DFT results

| Crystal | Symmetry | Theory | Spectral extent of optical hyperbolicity [eV] | Mean imaginary dielectric constant ε₂ due to interband transitions at wavelengths of 800 to 2500 nm |
|---|---|---|---|---|
| ZnPd3Ti | C2/c | DFT (r2SCAN) | 0.00 | 42 |
| Sc6Pd5Ge | P2/m | DFT (r2SCAN) | 0.00 | 29 |
| SrHf2Pt2 | I4/mmm | DFT (r2SCAN) | 0.00 | 28 |
| GaAu2Ca3 | P4/mmm | DFT (r2SCAN) | 0.00 | 23 |
| CuRh2Mg | C2/m | DFT (r2SCAN) | 0.00 | 47 |
| AuMo4Nb5 | P4/mmm | DFT (r2SCAN) | 0.00 | 60 |
| Pd3AuAl2 | P21/m | DFT (r2SCAN) | 0.00 | 46 |
| Sn6SbTe3S2 | C2/m | r2SCAN+rVV10 | 0.00 | 32 |
| Zn3Ni2Yb | P6/mmm | DFT (r2SCAN) | 0.00 | 41 |
| Al4Zn3AgCa2 | P-4m2 | DFT (r2SCAN) | 0.00 | 22 |
| BaCaPdAu | R3m | DFT (r2SCAN) | 0.00 | 20 |
| Y4IrGe3 | Pmm2 | DFT (r2SCAN) | 0.00 | 33 |
| Ra4SbBr4 | C2/m | r2SCAN+rVV10 | 0.23 | 2.0 |
| In3Ag2Sr3 | Cmcm | DFT (r2SCAN) | 0.00 | 36 |
| Sn3Pt4YBa2 | P-4m2 | DFT (r2SCAN) | 0.00 | 30 |
| CaNiPdAl5 | Imm2 | DFT (r2SCAN) | 0.00 | 36 |
| Ba3Ag9Al2 | Immm | DFT (r2SCAN) | 0.00 | 35 |
| InRh4Sr2As3 | P-4m2 | DFT (r2SCAN) | 0.00 | 36 |
| AlPdHf | Pnma | DFT (r2SCAN) | 0.00 | 39 |
| CuZr2Y | Immm | DFT (r2SCAN) | 0.00 | 34 |
| CuNi3Sc2 | P63/mmc | DFT (r2SCAN) | 0.00 | 55 |
| Pd7Ca3P2 | Cmmm | DFT (r2SCAN) | 0.00 | 30 |
| Zn4Pd4Mg3 | I4/mmm | DFT (r2SCAN) | 0.00 | 34 |
| In5Au2Ca | Immm | DFT (r2SCAN) | 0.00 | 56 |
| Ga5Ag5Sr2 | Pmmm | DFT (r2SCAN) | 0.00 | 33 |
| RhNi2Sr | R3m | DFT (r2SCAN) | 0.00 | 33 |
| AgPdZr4 | P4/mmm | DFT (r2SCAN) | 0.00 | 40 |
| PdTi2Hf | P4mm | DFT (r2SCAN) | 0.00 | 49 |
| In2Ga2Al | P4/mbm | DFT (r2SCAN) | 0.00 | 91 |
| NiFe5 | Cmmm | DFT (r2SCAN) | 0.00 | 27 |
| Ni2RuInB | P4/mmm | DFT (r2SCAN) | 0.00 | 32 |
| BaAgAuIn | R3m | DFT (r2SCAN) | 0.00 | 26 |